Simulation summary

InAlN2, (010)-oriented film, thickness t ≈ 12 Å (ordered-cell indices), Y substitution at the outermost In sites
functional: HSE06@PBE
ionization potential: 3.83 eV

BiSbSeTe2 (#160), nanosheet, 1 layer thick
functional: DFT (LDA)
remark: doubtful
ionization potential: 5.35 eV

CrPI (#160), nanosheet, 4-layer stack
functional: DFT-PBE
remark: doubtful
work function: 4.38 eV

TiNiGe (#62)
functional: PET-OMat-S (machine-learned potential)
volume: 14.0 Å³/atom

Al4In2PAs5 (Pm)
functional: SCAN
remark: doubtful: it includes the strain energy of another functional's geometry
energy of mixing from In6PAs5 and Al6PAs5 in the Pm structure: 12.86 meV/atom

Pt4O4Se3S (P3m1)
functional: vdW-DF-cx
energy of mixing from PtOSe and PtOS in the P3m1 structure: 0.731 meV/atom

Pt3TeSSe4 (#8), neutral Pt monovacancy (next to 1 S, 3 Se and 2 Te), simulation box of 27 atoms
functional: rev-vdW-DF2
remark: doubtful: the cell, or its vacuum, may be too small for this result
density of states within about 0.4 eV of the Fermi level: 0.276 states/eV per atom

LiCu3I4 (P-43m), Br substituting for I, 1 in 16
functional: DFT-r2SCAN
calculated widest gap near the Fermi level: 2.142 eV
calculated gap between filled and empty levels: 2.142 eV